{"formula": "Mg2HgZnO4 (magnesium mercury zinc oxide)", "sg": "P4mm", "case": "P4mm-ordered, unlike-pair fraction 57%", "xc": "DFT-PBEsol", "remark": "doubtful", "density of states within about 0.4 eV of the Fermi level [states/eV per atom]": 0.054}
{"formula": "copper iron tin selenide (Cu2FeSnSe4)", "sg": "Fmm2", "case": "(100)-plane biaxial strain: -2.4%, cell clamped out of plane", "xc": "DFT-PBE", "density of states within about 0.4 eV of the Fermi level [states/eV per atom]": 0.396, "largest spin moment on one atom [μB]": 3.038, "energy relative to the unstrained cell [meV/atom]": 11.75, "mean in-plane stress, positive in tension [GPa]": -3.436}
{"formula": "Co2Pd3Si10 (cobalt palladium silicide)", "sg": "I4/mmm", "case": "(001) in-plane biaxial strain of +1.6%", "xc": "DFT-r2SCAN", "density of states within about 0.4 eV of the Fermi level [states/eV per atom]": 0.226, "mean in-plane stress, positive in tension [GPa]": 1.662}
{"formula": "Ni4SiGe3", "sg": "Pmn21", "xc": "WC", "density of states within about 0.4 eV of the Fermi level [states/eV per atom]": 0.313}
{"formula": "elemental tin (Sn)", "sg": "Pm-3m", "xc": "PBE+D3", "density of states within about 0.4 eV of the Fermi level [states/eV per atom]": 0.575}
{"formula": "tetragonal pentatantalum trisilicide", "case": "(001) in-plane biaxial strain of +1%", "xc": "DFT-PBE", "density of states within about 0.4 eV of the Fermi level [states/eV per atom]": 0.357}
{"formula": "Mn2ZnHgSb4 (manganese zinc mercury antimonide)", "sg": "P-3m1", "xc": "DFT-PBE", "remark": "not the ground state", "density of states within about 0.4 eV of the Fermi level [states/eV per atom]": 0.564, "spin polarisation near the Fermi level [%]": -46.54, "largest spin moment on one atom [μB]": 2.646}
{"formula": "ZrRu6Ge3Si3", "sg": "P-6m2", "case": "in the ZrCo6Ge3Si3 lattice", "xc": "PW91", "density of states within about 0.4 eV of the Fermi level [states/eV per atom]": 0.741}
{"formula": "Pt5Pd2NiSi8 (platinum palladium nickel silicide)", "sg": "Pm", "xc": "DFT-r2SCAN", "density of states within about 0.4 eV of the Fermi level [states/eV per atom]": 0.263}
{"formula": "intermetallic Ru3RhAl4", "sg": "P4/mmm", "case": "P4/mmm-ordered, unlike-pair fraction 50%", "xc": "DFT-r2SCAN", "remark": "doubtful", "density of states within about 0.4 eV of the Fermi level [states/eV per atom]": 0.540}
{"formula": "Mo3ReS5Se3", "sg": "P3m1", "case": "-1.6% biaxial strain in the (0001) plane", "xc": "DFT (LDA)", "density of states within about 0.4 eV of the Fermi level [states/eV per atom]": 0.253}
{"formula": "intermetallic AuAg2CuIn12", "sg": "Pmm2", "case": "P = 2 GPa", "xc": "SCAN", "density of states within about 0.4 eV of the Fermi level [states/eV per atom]": 0.310}
{"formula": "CdCoSeTe", "sg": "Cm", "xc": "DFT-PBE", "density of states within about 0.4 eV of the Fermi level [states/eV per atom]": 0.618, "largest spin moment on one atom [μB]": 1.690}
{"formula": "Sn7Ge2Si7", "sg": "P3m1", "case": "P = 1 GPa", "xc": "DFT-r2SCAN", "density of states within about 0.4 eV of the Fermi level [states/eV per atom]": 0.137}
{"formula": "Cd4CuGaO6 (cadmium copper gallium oxide)", "sg": "P2/m", "xc": "DFT-r2SCAN", "remark": "doubtful", "density of states within about 0.4 eV of the Fermi level [states/eV per atom]": 0.116}
{"formula": "HfMoSe4", "sg": "P-3m1", "case": "+1.5% biaxial strain in the (0001) plane", "xc": "DFT (LDA)", "density of states within about 0.4 eV of the Fermi level [states/eV per atom]": 0.196}